Formula	Symmetry	Functional	Remark	Result
La2BaSe4	Cmcm	r²SCAN+rVV10	-	C44 19.4 GPa; C55 17.9 GPa; C66 32.9 GPa
LuSCl	Pmmn	r²SCAN+rVV10	-	barycentre of the filled part of the Cl 3p band referenced to the valence band edge Ev -2.67 eV
Hg3MgTe4	I-42m	r²SCAN+rVV10	-	effective mass of holes in the a–b plane 0.58 m_0; hole effective mass along c 0.58 m_0
CsLiNpSe3	Cmcm	r²SCAN+rVV10	-	ΔEf -1.63 eV atom⁻¹
BaPtP2O8	C2/m	r²SCAN	-	C11 104 GPa; C12 43.3 GPa; C13 28.3 GPa; C22 213 GPa; C23 87.1 GPa; C33 133 GPa
AuCaGe	Pnma	r²SCAN	metallic, and in good metals electrons carry most of the heat	ratio of bulk modulus to shear modulus 1.78; longitudinal speed of sound 4.00 km s⁻¹; transverse wave speed cT 2.27 km s⁻¹; mean acoustic wave velocity 2.52 km s⁻¹; θD 272 K; minimum lattice thermal conductivity κ_min 0.62 W/m-K
Zn4AuNi5	P4/mmm	r²SCAN	-	DOS at the Fermi level (SOC included) 0.53 per eV per atom
dipotassium pentaselenide	C2/m	r²SCAN+rVV10	-	electron effective mass at 17° from [101] 0.19 m_0; electron effective mass along b 1.2 m_0; me* at 20° from c 1.7 m_0